DFT results

Formula & Space group & Theory & net spin moment [Bohr magnetons per atom] \\
\hline
SnTl2Te5 & I4/mcm, no. 140 & r2SCAN+rVV10 & 0.0 \\
KN5 & Pnma, no. 62 & r2SCAN & 0.0 \\
SnCu4Mn & F-43m, no. 216 & r2SCAN & 0.0 \\
CuPbAsO4 & P-1, no. 2 & HSEsol & 0.0 \\
Ti2TaC2 & C2/c & r2SCAN & 0.0 \\
Ag6Cu6La & Immm, no. 71 & PBEsol & 0.0 \\
NbScCa2O6 & P21/c, no. 14 & r2SCAN & 0.0 \\
ScZr & P-6m2 & r2SCAN & 0.1 \\
Al4PbO8 & C2/m, no. 12 & HSE06 & 0.0 \\
MoZrN2 & P63/mmc, no. 194 & r2SCAN+rVV10 & 0.0 \\
GeSiS3 & P21/c, no. 14 & r2SCAN+rVV10 & 0.0 \\
Ir2MgPa2 & P4/mbm, no. 127 & r2SCAN & 0.0 \\